Calculations on zinc blende GaN with Mg on 4.17% of the cation sites and Zr on 4.17% of the cation sites (stress-free, one quasi-random Ga44Mg2Zr2N48 cell) with HSE06 on r2SCAN+rVV10 geometries (remark: not checked against measurements) yield an energy relative to the wurtzite phase of 34.1 meV per formula unit. Calculations on Cl at the As position (ClAs) in ZB GaAs (charge +2, atom: Ga with 3 As at 2.41 Å and 1 Cl at 2.77 Å, 2.8 Å from the defect) with PBEsol ΔSCF on r2SCAN geometries (remark: such values missed their lab check, which had only other elements; one k-point can split like atoms by about 0.3 eV) yield a binding-energy shift of the Ga 2p photoemission peak from its position in the defect-free material of 0.90 eV. Calculations on an O atom (neighbours Ga at 1.82 Å (which has 4 O), Ga at 1.84 Å (4 O), Zn at 2.25 Å (5 O), Zn at 2.41 Å (5 O)) in In-Ga-Zn oxide (amorphous, 1:3:2 metal atomic ratio) (undefected host, quenched structure no. 2, broadening width 1 eV, energies corrected to reproduce the experimental peak in ZnO) with r2SCAN with a full core hole (remark: not checked against measurements; a learned potential made the glass) yield an absolute height of the 1st of 3 peaks in the oxygen K-edge absorption spectrum of 1.48 Mb, a σ_peak (O K-edge, 2nd of 3 peaks) of 0.92 Mb and an oxygen K-edge X-ray absorption cross section at peak 3 of 3 of 0.46 Mb. Calculations on Na on Zn's site in ZnTe (F-43m) (with the pure elements as reservoirs) with r2SCAN+rVV10 with HSE06 band edges (remark: not checked against measurements) yield a formation energy ΔE_f with the Fermi level at the center of the bandgap of -0.13 eV and a most stable charge state with the Fermi level at midgap of -1 e. Calculations on HCl attack on a GeCl(OH)₂-OGeH₃ cluster representing GeO₂ with Ge–O bond rupture in aqueous medium (3 additional explicit water molecules, 1 M preassociated etchant, associative pathway) with r2SCAN-D4/SMD//B3LYP-D4 (remark: this method missed its lab check) yield a free energy of activation ΔG_act (25 °C, max. rise from reactants or any prior minimum) of 35.6 kJ/mol and a per-bond log10 TST rate (rate in s⁻¹) for 1 M preassociated etchant at T = 25 °C of 6.5. With r2SCAN+rVV10, we obtain for the reaction P-O + H2O → P-OH + H-O of one molecule with one P-O bond in Si₂₈B₆P₄O₇₅ model of BPSG with three B and two P for every 14 Si (one representative bond, r = 1.56 Å, attacked atom P (neighbors O ×4), leaving atom O (neighbors P ×1, Si ×1, bond angle 147°)) (remark: this method missed its lab check on reaction energies; the glass is a bond-switching model) a reaction energy relative to the gas-phase molecule and the pristine glass (negative = exothermic) of -0.53 eV. Calculations on W_Ta in a-Ta₄N₅ (site-averaged) with PBEsol on r2SCAN geometries (remark: not checked against measurements; a learned potential made the glass) yield a substitutional energy with respect to bulk tungsten and bulk tantalum of 1.63 eV. With transition-state theory on optB88-vdW//r2SCAN+rVV10, we obtain for the reaction HfCp(NMe2)3 → Hf(C5H5)(NMe2)2* + NMe2* (HfCp(NMe2)3 = (cyclopentadienyl)tris(dimethylamido)hafnium) at a full inhibitor layer of 1,3-dimethylimidazol-2-ylidene (bound by IMe → C5H7N2* + ½ H2; 3.8 per nm²) on bare ruthenium(0001) (in-plane cell area 1.57 nm², pressure of the gas 10 Pa) (remark: not checked against measurements; a surface atom is drawn up, over an unknown barrier; from a constrained structure, not a true saddle; with estimated vibrations) a log10[k(250 °C)/s⁻¹] for the adsorbed precursor state reacting of -42.5. Calculations on HCl* → Cl* + H* on C-precovered Mo(110) (5.3 C/nm²) (supercell area of 1.12 nm²) with r2SCAN+rVV10//rev-vdW-DF2 (remark: the same calculation in rev-vdW-DF2 missed its lab check on clean surfaces' barriers; an adsorbed state may be short-lived; the layer has a lower arrangement that the search missed; the saddle is mainly another motion than the bond's breaking) yield an activation energy (E_a) relative to the adsorbed reactant state of 0.05 eV. Calculations on e + FeH(CO)₂ → CO + FeH(CO)+ + 2e (dissociative ionization, gas phase) with CCSD(T)//ωB97X-D3(BJ) (remark: not checked against measurements; a large triples correction; a ground state's spin is unsure) yield a thermochemical threshold E_th(0 K) of 8.42 eV. With ωB97M-V//r2SCAN+rVV10, we obtain for the reaction Ba* + 2 F* + SiI4(g) → Ba vacancy + BaFI(g) + SiFI3(g) at a top Ba atom (originally bonded to 7 F) on BaF₂ surface with (111) orientation (1.48 nm² supercell) (remark: r2SCAN+rVV10 missed its lab check on which materials etch) a net reaction energy per atom removed of 5.12 eV. With HSE06 ΔSCF on r2SCAN+rVV10 geometries, we obtain for an N atom (in C6H18N3Sn; bonded to 2 C and Sn; one of 3 alike) of reacted Sn(NMe2)4 (split into C6H18N3Sn (on Si) and C2H6N (on Si)) on H-terminated Si(100)-(2×1) (one H per dimer atom) (adsorbate coverage of 0.85 per nm²) (remark: not checked against measurements; other products may be lower) a shift in N 1s binding energy from that of N bonded to 2 C and Sn in tetrakis(dimethylamido)tin(IV) vapour of -1.12 eV. Calculations on the gas-phase dissociative electron attachment e⁻ + InCpMe → InMe + Cp⁻ with r2SCAN-D4//ωB97X-D3(BJ) (remark: not checked against measurements) yield a thermochemical threshold E_th(0 K) of -0.41 eV. With r2SCAN, we obtain for the Na interstitial (Naᵢ) in corundum-type Ga₂O₃ a QTAIM charge of the Na atom with the defect in the +1 charge state of 0.82 e. With ωB97M-V/C-PCM//B3LYP-D4, we obtain for Zr-N bond breaking by aqueous HCl etchant on surface-oxidized Zr nitride (surface cluster model Zr(OH)₃-NHZr(OH)₃) (extra explicit H2O: 3, etchant: 1 mol/L, preassociated, pathway: metal binds incoming ligand first) (remark: this method missed its lab check; includes the metal's uptake of water; the metal may hold too few waters; forms with a further bridge, which can be much lower, were left out) a Gibbs free energy of the reactant complex relative to the separated reactants at 25 °C of -220.9 kJ/mol, a Gibbs energy of activation Δ‡G for TS1 measured from the isolated reactants (formation of the Zr-Cl bond, 25 °C) of -206.1 kJ/mol, a Gibbs free energy of the intermediate (bond intact, new non-water ligand on the metal) relative to the separated reactants at 25 °C of -256.3 kJ/mol and a G(product complex) − G(separated reactants) at 25 °C of -296.2 kJ/mol. Calculations on F at the O position neighboring Sn at the Hf position (FO–SnHf) in baddeleyite-type HfO₂ (charge -1, on the O site with 3 Hf at 2.04 to 2.14 Å, atom: F with 2 Hf at 2.05 to 2.19 Å, 1 Sn at 2.38 Å and 2 O at 2.41 to 2.64 Å, part of the defect) with HSE06 ΔSCF on r2SCAN geometries (remark: such values missed their lab check, which had only other elements) yield a ΔE_B(F 1s) relative to F_O (q = +1) of -1.19 eV.